| compound | symmetry | theory | remark | mixing enthalpy (reference states: In and Ge, both in space group I4/mmm) [meV per atom] |
|---|---|---|---|---|
| InGe | P4/mmm | r2SCAN-L | doubtful: the k-mesh, or the interpolation on it, may be too coarse | 16.94 |